DFT-PBEsol run on Ca4NPTe (Cmcm, orthorhombic) finished: electron effective mass m* = 0.31 m_e